Calculated properties

compound & space group & system & theory & remark & result \\
\hline
AlN & P6$_{3}$mc & ordered alloy with Fe substituting for 1 of 8 Al atoms, wurtzite-type, uncharged Al$_{7}$FeN$_{8}$ cell in space group P3m1, under pure shear stress along [-12-10] on (10-10), remaining stresses relaxed & RPBE & - & τ$_{true}$ at shear strain γ = 1.4% 1.53 GPa; τ$_{true}$ at shear strain γ = 3.5% 3.79 GPa; τ$_{true}$ at shear strain γ = 7% 7.38 GPa; τ$_{true}$ at shear strain γ = 10.5% 10.6 GPa; τ$_{true}$ at shear strain γ = 14% 13.2 GPa; τ$_{true}$ at shear strain γ = 17.5% 15.2 GPa \\
Ni2Si & Pnma & (111) surface, outer planes as cut: Ni/Si/Si/Ni2 at depths of 0.0/0.6/0.8/1.0 Å, axes: 5.0 × 3.7 × 7.0 Å & RPBE//rev-vdW-DF2 & not checked against measurements & surface energy (at mid-range chemical potentials) 1.71 J m⁻² \\
Rh & Fm-3m & bound vacancy–chlorine pair, chlorine uptake from HCl with H$_{2}$ evolution, at a site bordered by 12 Rh, counting the cost of creating the vacancy & r2SCAN & not checked against measurements & solution energy without ZPE correction 3.68 eV; ZPE-corrected solution energy 3.66 eV \\
β-Si3N4(0001) with 6.0 NH2 and 6.0 NH per nm² & - & band of the symmetric N-H stretch of NH2 bonded to Si (2 modes per cell) at the reacting site after the step N-H* + Hf(NEtMe)4 → N-Hf(NEtMe)3* + HNEtMe, 1.5 nm² cell & PBEsol & the product may have lower forms & avg. bond length (stretching bonds) 1.023 angstrom \\
MoSi$_{2}$ & I4/mmm & randomly distributed Si vacancies, 5.8 defects per 100 lattice sites, i.e. 9% of the Si sublattice & PBEsol & - & ρ$_{calc}$ 6.23 g cm⁻³; volume change relative to the perfect crystal with the same number of lattice sites (uncertainty at least 0.5 percentage points) -1.4 % \\
amorphous SiO2 with 4.1 OH per nm² & - & Si atom (in C7H20NSi, which has no bond to the surface; bonded to 3 C and N) of reacted SiMe3(NEt2) (turned into C7H20NSi (with H from the slab, with no bond to the surface)), coverage 0.69 per nm² & HSE06 ΔSCF on r2SCAN+rVV10 geometries & its lab check passed, but had no case like this; one small patch, and a learned potential made the glass; the surface is metastable, as it has a lower form; other products may be lower & binding energy E$_{b}$ of the silicon 2p3/2 level with respect to the vacuum level of the surface without adsorbates (calibrated to one measured line) 106.87 eV; Si 2p3/2 core-level shift with respect to the substrate line -2.05 eV \\
dimerized Si(100) slab (2×1 reconstruction, one terminal H per dimer atom) & - & band of the rock of CH3 bonded to C (mixed with the C-C stretch of CH2 bonded to C and Si; C-C stretch of CH3 bonded to C; the higher in wavenumber of 2 such; one mode per cell) at the reacting site after the step Si-H* + Si(nPr)(OMe)3 → Si-Si(nPr)(OMe)2* + MeOH, in-plane cell area of 1.2 nm² & PBEsol & not checked against measurements; the product may have lower forms & IR intensity per cell with the field normal to the surface 1.5 km/mol \\
free-standing ZrO$_{2}$ slab (parent phase: polar orthorhombic Pca21, orientation: (100), cation layers: 6) & - & polar axis c, 1×2 cell, bare, doped with 1 Si for Zr per 51 Å² cell, dopants in the outermost cation layer & one-shot HSE06 on r2SCAN+rVV10 orbitals and geometries & the same calculation in r2SCAN+rVV10 missed its lab check; includes the doped film's leaving its phase with the dopants in the middle & segregation energy, E(Si at this site) − E(Si at slab center) -0.618 eV per Si \\
gas-phase reaction Al(CH3CH(CH3)O)(CH3)2 + cyclo[OSiH2OSiH2] → Al(OSiH2OSiH2CH3)(CH3CH(CH3)O)(CH3) & - & second reactant: a molecular model of a siloxane ring of two Si; surface modeled: silica & transition-state theory with Eckart tunneling on r2SCAN-D4//ωB97X-D3(BJ) & not checked against measurements; overstated, as the saddle lies below the reactants & log10(k$_{∞}$/cm³ molecule⁻¹ s⁻¹) at 100 °C -9.6; log10(k$_{∞}$/cm³ molecule⁻¹ s⁻¹) at 200 °C -10.6; log10(k$_{∞}$/cm³ molecule⁻¹ s⁻¹) at 300 °C -11.6; log10(k$_{∞}$/cm³ molecule⁻¹ s⁻¹) at 400 °C -12.2 \\
slab model of the orthorhombic Pbcn HfO$_{2}$ (001) surface (free-standing, 6 cation layers) & - & Miller indices referred to a 4.9 × 5.7 × 5.2 Å cell, clean surface & r2SCAN+rVV10 & not checked against measurements & surface excess stress parallel to the cell edge of length 4.90 Å (positive values indicate tension) 1.12 N/m; in-plane surface stress normal to the 4.90 Å lattice vector (positive = tensile) -1.14 N/m; surface shear stress magnitude along the 4.90 Å cell vector 0.01 N/m \\
CH$_{3}$C(C)(CH$_{3}$)NH$_{2}$ adsorbed on the Ru (0001) facet & - & - & rev-vdW-DF2 & - & adsorbate net charge from Bader charge analysis -0.34 e; adsorption-induced work function change at a coverage of one adsorbate per 1.02 nm² -1.14 eV; maximum harmonic vibrational wavenumber of the adsorbate 3422 cm⁻¹ \\
the reaction cyclo[CH2CH2CH2CH2CH]* → cyclo[CH2CH2CH2CHCH]* + H* on Co/Si-terminated CoSi2(110) & - & - & harmonic transition-state theory on r2SCAN+rVV10//rev-vdW-DF2 & the same calculation in rev-vdW-DF2 missed its lab check on barriers & decadic logarithm of the forward rate coefficient in s⁻¹ at 200 °C 8.2; decadic logarithm of the forward rate coefficient in s⁻¹ at 300 °C 9.1; decadic logarithm of the forward rate coefficient in s⁻¹ at 400 °C 9.7; log10 of the reverse rate constant in s⁻¹ at 300 °C, per site at unit coverages 6.6 \\
the aqueous equilibrium [Cu(NO3)(H2O)3] ⇌ [Cu(NO3)(OH)]⁻ + 2 H2O + H⁺ & - & ligand, in any protonation state: nitrate & ωB97M-V/C-PCM//B3LYP-D4 with no outer waters and a literature proton hydration energy & the same calculation in ωB97M-V/SMD missed its lab check & acid ionization constant (pK_a) at 25 °C 6.8 \\
clean (110) surface of tungsten & - & reaction HfCp(NMe2)3 → C11H22HfN3* + H* (by C-H scission; HfCp(NMe2)3 = (cyclopentadienyl)tris(dimethylamido)hafnium) at a full inhibitor layer of (dimethylamino)trimethylsilane (bound by SiMe3(NMe2) → SiC5H14N* + ½ H2; 2.0 per nm²), less one molecule per cell,, surface cell area 1.48 nm², p = 10 Pa & transition-state theory on r2SCAN+rVV10 & not checked against measurements; an unconfirmed saddle; with estimated vibrations & Arrhenius activation energy at 250 °C, relative to the adsorbed state 0.73 eV; log10(A / s⁻¹) for the reaction from the adsorbed state at 250 °C 13.1; log10(k/s⁻¹) from the adsorbed state at 250 °C 6.0; log10 of the reverse rate constant in s⁻¹ at 250 °C -1.2; log10 of the fraction of impinging molecules that react at 250 °C 0.0 \\
amorphous In-Ga-Zn oxide (In:Ga:Zn = 10:1:1) & - & O atom (bonded to 2 In and 1 Zn; to 3 In and 1 Zn without the defect; 3.51 Å from the defect) at interstitial H (charge -1; as a hydroxyl; nearest metals In at 2.4 Å, In at 2.5 Å, In at 2.6 Å, In at 2.7 Å and In at 2.9 Å) & r2SCAN & such values missed their lab check; a learned potential made the glass; the structure isn't a minimum in HSE06; it may ionize in a larger cell; metals trap two of the electrons, and in HSE06 such forms are almost never as stable as charge +1; includes a lasting rearrangement of the glass & C_Q(¹⁷O) 4.87 MHz; quadrupole asymmetry parameter η 0.09 \\
gaseous Co(CO)3(NO) & - & name: tricarbonyl(nitrosyl)cobalt & binary-encounter-Bethe (BEB) theory on Hartree-Fock orbitals with an ωB97M-V threshold & not checked against measurements; its ionization threshold is unsure; Hartree-Fock's electronic state may differ from DFT's; spin-contaminated & peak value of the total electron ionisation cross-section Q$_{ion}$ 12.3 Å²; electron energy at the ionization cross section maximum 108 eV \\